PBE predicts that Ni2GeSi in Pmm2, No. 25 has a density of states within about 0.2 eV of the Fermi level of 0.323 states/eV per atom and a mean Fermi velocity of 5.756 10⁵ m/s.
PBE+rVV10L predicts that a (100) film of CoPt2Ni3 (≈13-Å-thick layer, indices in the ordered crystal's lattice basis) has a density of states within about 0.2 eV of the Fermi level of 1.392 states/eV per atom, a spin polarisation near the Fermi level of -69.64 % and a largest spin moment on one atom of 1.971 μB.
PBEsol predicts that a (001)-oriented surface of Co3Al4 in C2/m, No. 12 (d_slab = 9.0 Å) has a density of states within about 0.2 eV of the Fermi level of 1.047 states/eV per atom.
PBEsol predicts that the (110) surface of Hf2MnCo in P4/mmm (4.4 Å film) (remark: doubtful) has a density of states within about 0.2 eV of the Fermi level of 1.742 states/eV per atom.